Simulation summary

Crystal & Space group & System & Functional & Remark & Net magnetic moment [μB/atom] & experimental value \\
\hline
Ni$_{4}$PtMn & No. 65 & +1.5% axial strain in the [100] direction & HSE12s & - & 1.44 & - \\
B2 MnNi & No. 221 & -1.6% axial strain in the [110] direction & r2SCAN-L & - & 2.25 & - \\
CuCo$_{3}$Ca$_{2}$ & No. 166 & using the Ca$_{2}$Co$_{3}$Au cell parameters & hybrid DFT (HSE06) & - & 0.76 & - \\
MnSbO$_{2}$I & No. 11 & using the CdSbO$_{2}$I cell parameters & DFT (r2SCAN) & - & 1.00 & - \\
Al$_{2}$Co$_{3}$Si & No. 123 & - & HSE12 & - & 0.36 & - \\
Cr$_{2}$Ge$_{2}$STe$_{3}$ & No. 160 & - & hybrid DFT (HSE06) & - & 1.00 & - \\
FeSc$_{3}$O & No. 221 & - & DFT-PBEsol & - & 0.22 & - \\
CoIrAg & I4mm & - & BEEF-vdW & - & 0.75 & - \\
FeWV$_{2}$Ta$_{2}$ & No. 99 & - & r2SCAN+rVV10 & doubtful & 0.01 & - \\
AlCoNi & No. 63 & - & DFT-PBEsol & - & 0.50 & - \\
RuLiF$_{6}$ & No. 149 & +1% biaxial strain parallel to (11$\bar{2}$0) & LMBJ & - & 0.38 & - \\
hexagonal FeGe & P6/mmm & -1.2% uniaxial strain along [1-100] & WC & - & 0.69 & unstrained FeGe (B20, P213): saturation moment per atom = 0.5 μB (bulk, field-saturated helimagnet) \\
CsCl-type RhMn & - & +0.8% biaxial strain parallel to (110) & hybrid DFT (HSE06) & - & 2.51 & - \\
TiCo2Ni & P4/mmm & - & DFT (LDA) & - & 0.40 & - \\
GdVO4 & P4/nbm & -3% uniaxial strain along [110], other dimensions held & MGGAC & - & 1.17 & - \\
AuTi$_{3}$N & No. 221 & +2% biaxial strain parallel to (001) & HISS & doubtful: the cells may be in different spin or electronic states, so their differences needn't come from the stated change & 0.32 & - \\
Ni$_{2}$PdTaGe$_{2}$ & No. 99 & - & DFT (LDA) & - & 0.00 & - \\
Pt$_{3}$MnO$_{6}$ & No. 65 & - & PBEsol+SOC & not the ground state & 0.49 & - \\
SnMnBa & No. 129 & - & rev-vdW-DF2 & - & 0.00 & - \\
Pt$_{4}$Fe & No. 87 & - & DFT-PBEsol & - & 0.75 & - \\
CsCl-type CoTi & - & +2% biaxial strain parallel to (110) & DFT (r2SCAN) & - & 0.44 & - \\
AlRuBa$_{2}$O$_{6}$ & No. 225 & under +3% shear between [110] and [001] & hybrid DFT (HSE06) & not the ground state & 0.30 & - \\
AlCo$_{3}$Mn$_{2}$ & No. 65 & +2.25% biaxial strain parallel to (100) & DFT (r2SCAN) & - & 1.35 & - \\
MoCo & No. 221 & - & HLE17 & not the ground state & 1.37 & - \\